DFT results

At the DFT-r2SCAN level, Zr6CuSn2 (P-62m) (partner: sapphire(0001)) shows a work of adhesion to sapphire(0001) by r2SCAN of 2.79 J/m² and a wetting ratio with sapphire(0001) by r2SCAN of 0.78.